Computed values

Q: What does r2SCAN give for orthorhombic PdNb3 (Cmmm)?
A: The imaginary dielectric function ε_2 (interband only) at 3 eV is 17 and the imaginary dielectric function ε_2 (interband only) at 5 eV is 15.

Q: What does r2SCAN give for tetragonal Sn2Mg6La (P4/mmm)?
A: The La 5d projected DOS at the Fermi level (states/eV per La atom) is 0.64, the La 4f projected DOS at the Fermi level (states/eV per La atom) is 0.12, the Sn 5s projected DOS at the Fermi level (states/eV per Sn atom) is 0.046 and the Sn 5p projected DOS at the Fermi level (states/eV per Sn atom) is 0.28.

Task: estimate the r2SCAN+U result for monoclinic Ni2Se3O8 (C2/c).
Answer: E_above_hull 20 meV per atom and calculated density 4.41 g cm⁻³

Task: estimate the r2SCAN result for rhombohedral AlYS3 (R-3).
Answer: splitting of the top two valence bands 0.11 eV